Simulation summary

[vdW-DF2] 1,2,4-triazole adsorbed on Ru(0001), with a quarter layer of O in hcp hollows (2×2), molecular adsorbate, areal density 0.99 nm⁻²: shortest N_ads–Ru_surf bond distance = 2.25 Å
[r²SCAN+rVV10] Si(100)-(2×1):Cl with one Cl on each dimer atom, etch step Cl(g) → Cl (on its neighbour Si), with the surface's Ge-Si (the named bond) parted (the first reaction of Cl• near the Ge-Si dimer bond of (*Si)2(*SiCl)GeCl; Ge in place of the reacting Si atom), simulation cell with a 1.18 nm² cross-section parallel to the surface (remark: without the halogen atom's spin-orbit coupling): change in zero-point energy on adsorption, before reaction = 0.01 eV
[B2GP-PLYP-D3(BJ)//ωB97X-D3(BJ)] gas-phase dissociative ionization e⁻ + GaMe2(vinyl) → GaMe2⁺ + C2H3 + 2 e⁻ (remark: not checked against measurements): 0 K thermochemical threshold energy = 9.51 eV
[PBEsol] (010) 180° DW in polar Pca21-phase ZrO2, +3% a-axis and 0% b-axis strain transverse to the polar axis, tetragonal pattern maintained, polar layers half a cell out of registry (remark: not checked against measurements): domain wall energy per unit area = 242.6 mJ/m², rigid-wall hopping barrier for one step, O staying in its cation tetrahedron = 21.1 mJ/m², difference in polarization between the two sides of the wall, O staying in its cation tetrahedron = 95.3 μC/cm2
[r²SCAN molecular dynamics] MgO (space group Fm-3m), recoiling Mg atom, bonded to 6 O, 184-atom cell at 0 K, kicked along [-0.1 0.11 -1], 8° from pointing at a bonded neighbour, on a line that passes 0.3 Å from the O atom 2.1 Å ahead, one trajectory after a recoil of 97.2 eV: E_kin of the PKA at 34.62 fs = 2.08 eV, E_kin of the PKA at 51.58 fs = 1.92 eV, E_kin of the PKA at 77.66 fs = 2.60 eV, E_kin of the PKA at 114.4 fs = 0.39 eV, E_kin of the PKA at 170.72 fs = 0.07 eV, E_kin of the PKA at 258.21 fs = 0.05 eV
[r2SCAN] regular O atom near the interface of amorphous SiO2 on β-Ga2O3(-201), 1.2 Å into the β-Ga2O3 from interface 2, total charge +1, reaction: O-H → H on another O, sought towards the channel's middle (remark: one path at one site in one model; only H's modes are counted; not checked against measurements): zero-point energy contribution to the forward reaction barrier for hydrogen (¹H) = -0.140 eV, ZPE correction to E_a,fwd with D in place of H = -0.099 eV, zero-point shift of the backward barrier, protium = -0.137 eV, ZPE correction to the reverse activation energy (D) = -0.097 eV, ZPE correction to the reaction energy (H) = -0.003 eV, ZPE correction to the reaction energy (D) = -0.002 eV
[r²SCAN with HSE06 band edges] 3C-SiC (space group F-43m), Co at an interstitial site (remark: a lower state may be missing): lowest stable defect charge state = -1 e
[PBEsol] HfO2:Gd,Ce (P21/c monoclinic), Gd on 6.25% and Ce on 3.12% of cation sites, compensating vacancies on 1.56% of O sites, cell and ions relaxed to zero stress, single Hf29Gd2CeO63 SQS cell (remark: not checked against measurements): total energy relative to the ferroelectric orthorhombic phase (Pca21) = -35.7 meV per formula unit